Ag2LiSb (P63/mmc) by mBEEF => electronic density of states near the Fermi level (within about 0.4 eV) 0.101 states/eV per atom
GePb2 (P3m1) by PBEsol+SOC => electronic density of states near the Fermi level (within about 0.4 eV) 0.266 states/eV per atom
YSc$_{3}$Al$_{4}$Pb$_{4}$ (Cm, no. 8) by rev-vdW-DF2 => electronic density of states near the Fermi level (within about 0.4 eV) 0.451 states/eV per atom
ordered Ba$_{0.75}$Sr$_{0.25}$Mg (Im-3m, no. 229) by HSEsol => electronic density of states near the Fermi level (within about 0.4 eV) 0.822 states/eV per atom, Hill-averaged shear modulus G$_{H}$ 13.08 GPa, Hill Young's modulus E$_{H}$ 31.52 GPa, highest Γ-point phonon frequency of the simulation cell 160.3 cm⁻¹, BaMg–SrMg mixing energy (Pmma endmembers as reference) 6.055 meV atom⁻¹, ν (Hill average) 0.205
pyrite-type osmium(IV) oxide by DFT-PBEsol => electronic density of states near the Fermi level (within about 0.4 eV) 0.524 states/eV per atom, Hill-averaged shear modulus G$_{H}$ 163.3 GPa, Hill Young's modulus E$_{H}$ 423.5 GPa, elastic modulus C$_{11}$ 520.5 GPa, elastic modulus C$_{12}$ 259.5 GPa, elastic modulus C$_{44}$ 189.8 GPa
TaNbV$_{2}$Al$_{2}$ (Imm2, no. 44) by BEEF-vdW => electronic density of states near the Fermi level (within about 0.4 eV) 0.890 states/eV per atom, TaVAl–NbVAl mixing energy (Imma endmembers as reference) 1.419 meV atom⁻¹
W$_{3}$SnSe$_{4}$Te$_{4}$ (Pmm2, no. 25) by DFT-r2SCAN => electronic density of states near the Fermi level (within about 0.4 eV) 0.260 states/eV per atom
Ca$_{6}$Pd$_{2}$SbAu$_{3}$ (Immm, no. 71) by r²SCAN+D3(BJ) => electronic density of states near the Fermi level (within about 0.4 eV) 0.406 states/eV per atom, Ca$_{2}$PdAu–Ca$_{2}$SbAu mixing energy (Fm-3m endmembers as reference) 23.48 meV atom⁻¹
Ti$_{6}$InGaN$_{2}$ (Fm-3m, no. 225) by HISS => electronic density of states near the Fermi level (within about 0.4 eV) 0.775 states/eV per atom, highest Γ-point phonon frequency of the simulation cell 625.7 cm⁻¹
Al3GaTe4 (Pm-3m) by DFT (LDA) => electronic density of states near the Fermi level (within about 0.4 eV) 0.346 states/eV per atom, highest Γ-point phonon frequency of the simulation cell 167.3 cm⁻¹
CoCuNi2 (P2/m) by DFT-PBEsol => electronic density of states near the Fermi level (within about 0.4 eV) 1.295 states/eV per atom, degree of spin polarisation around E$_{F}$ -55.57 %, Hill-averaged shear modulus G$_{H}$ 94.78 GPa, Hill Young's modulus E$_{H}$ 248.1 GPa, highest Γ-point phonon frequency of the simulation cell 307.2 cm⁻¹, largest atomic spin magnetic moment 1.699 μ_B
Ta$_{2}$P$_{2}$TeSe (C2, no. 5) by DFT-HSE06 => electronic density of states near the Fermi level (within about 0.4 eV) 0.298 states/eV per atom, TaPSe–TaPTe mixing energy (Immm endmembers as reference) 33.20 meV atom⁻¹
TaMo$_{3}$Se$_{7}$Te (P3m1, no. 156), at 3 GPa by rSCAN => electronic density of states near the Fermi level (within about 0.4 eV) 0.216 states/eV per atom
Sc6In2GaS3 (C2/m) by DFT-HSE06 => electronic density of states near the Fermi level (within about 0.4 eV) 0.378 states/eV per atom, Hill-averaged shear modulus G$_{H}$ 50.10 GPa, Hill Young's modulus E$_{H}$ 125.5 GPa, highest Γ-point phonon frequency of the simulation cell 369.5 cm⁻¹, Sc$_{2}$InS–Sc$_{2}$GaS mixing energy (R-3m endmembers as reference) 17.12 meV atom⁻¹, ν (Hill average) 0.252
SnPb5C4Ge2 (P1) by DFT-r2SCAN => electronic density of states near the Fermi level (within about 0.4 eV) 0.163 states/eV per atom, highest Γ-point phonon frequency of the simulation cell 532.2 cm⁻¹, Pb$_{3}$C$_{2}$Ge–Sn$_{3}$C$_{2}$Ge mixing energy (Imm2 endmembers as reference) 3.039 meV atom⁻¹
W2Ti2S7Se (P3m1) by rVV10 => electronic density of states near the Fermi level (within about 0.4 eV) 0.305 states/eV per atom, Hill-averaged shear modulus G$_{H}$ 26.54 GPa, Hill Young's modulus E$_{H}$ 68.12 GPa, elastic modulus C$_{11}$ 173.5 GPa, elastic modulus C$_{12}$ 55.89 GPa, elastic modulus C$_{13}$ 11.71 GPa
LuVS$_{4}$ (C2/c, no. 15) by DFT-r2SCAN => electronic density of states near the Fermi level (within about 0.4 eV) 0.223 states/eV per atom
Ca$_{4}$Sn$_{2}$Te$_{7}$Se (Pm, no. 6) by DFT (LDA) (remark: doubtful) => electronic density of states near the Fermi level (within about 0.4 eV) 0.361 states/eV per atom
β-cobalt monoaluminide by DFT (LDA) => electronic density of states near the Fermi level (within about 0.4 eV) 0.505 states/eV per atom
Sr$_{4}$PtPd (P-1, no. 2) by DFT-PBEsol => electronic density of states near the Fermi level (within about 0.4 eV) 0.479 states/eV per atom
MnFe$_{2}$Al$_{2}$In (I4/mmm, no. 139) by HSE12 (remark: doubtful: the cell isn't fully relaxed) => electronic density of states near the Fermi level (within about 0.4 eV) 0.284 states/eV per atom, degree of spin polarisation around E$_{F}$ -33.90 %, largest atomic spin magnetic moment 4.367 μ_B
HfNb$_{2}$Au$_{9}$ (P-3m1, no. 164) by DFT-r2SCAN (remark: doubtful: two programs disagree under PBEsol) => electronic density of states near the Fermi level (within about 0.4 eV) 1.310 states/eV per atom
CsAg$_{2}$Bi (Pmmn, no. 59), lattice fixed to that of CsNa$_{2}$Bi by DFT-r2SCAN => electronic density of states near the Fermi level (within about 0.4 eV) 0.161 states/eV per atom, highest Γ-point phonon frequency of the simulation cell 121.5 cm⁻¹
Fe$_{4}$AlGe$_{3}$ (Im-3m, no. 229) by DFT-PBEsol => electronic density of states near the Fermi level (within about 0.4 eV) 0.647 states/eV per atom, Hill-averaged shear modulus G$_{H}$ 96.90 GPa, Hill Young's modulus E$_{H}$ 251.9 GPa, highest Γ-point phonon frequency of the simulation cell 372.1 cm⁻¹, FeAl–FeGe mixing energy (Pm-3m endmembers as reference) -41.52 meV atom⁻¹, ν (Hill average) 0.300